Calculated properties

rhombohedral Fe17Tb2N3 [R-3m, no. 166] by DFT (r2SCAN) → total moment (4f moments not included) 44.35 μB per formula unit, magnetisation excluding the 4f contribution 1.88 T, percentage spin polarisation at EF without 4f moments 11
cubic Ca3AsBr3 [Pm-3m, no. 221] by r2SCAN + spin-orbit coupling → ΔSO 0.23 eV, valence-band spin-splitting energy 0.00 meV, spin-splitting parameter α of the valence band 0.00 eV Å, spin-orbit split-off energy of the conduction band 0.00 eV, conduction-band spin splitting Δc 0.00 meV
Y2Ru2Si [C2/c] by DFT (r2SCAN) → lightness (L*) 78, redness (a*) -1, b* value 0.00, CIELAB chroma C* 1
monoclinic ZnGeN2 [P21/c, no. 14] by DFT (r2SCAN) → shear modulus G 80.6 GPa, tensile modulus 209 GPa, ν 0.29, volumetric mass density 5.77 g cm⁻³, bulk modulus of elasticity 167 GPa, elastic anisotropy index Aᵁ 0.14
TlAgB2Br8 [R-3] by r2SCAN+rVV10 → electron effective mass m* 0.70 m_0
orthorhombic AlAu3La2 [Pmm2, no. 25] by DFT (r2SCAN) → lightness (L*) 78, redness (a*) 1, b* value 9, CIELAB chroma C* 10
orthorhombic Co5Fe2Hf2 [Fmmm, no. 69] by DFT (r2SCAN) → (ρλ)_max (worst transport axis) 22.6 ×10⁻¹⁶ Ω m², transport spin polarisation 59 %
rhombohedral CaSrLi2Cl6 [R3, no. 146] by hybrid DFT (HSE06) → calculated band gap 6.99 eV
monoclinic TaPbF7 [P21/m, no. 11] by hybrid DFT (HSE06) → calculated band gap 6.81 eV
monoclinic TaNpCe2N6 [P21/c, no. 14] by DFT (r2SCAN) → enthalpy of formation -1.52 eV/atom
monoclinic RuTlNaCl6 [C2, no. 5] by r2SCAN+rVV10 → occupation n_6s per Tl atom 1.9, occupied Tl 6s band centre relative to the VBM -3.50 eV, occupation n_6p per Tl atom 0.8, occupation n_4d per Ru atom 6.3, occupied Ru 4d band centre relative to the VBM -3.37 eV, occupation n_3p per Cl atom 5.4
tetragonal GaBa2O3F [P4/nmm, no. 129] by DFT (r2SCAN) → enthalpy of formation -2.92 eV/atom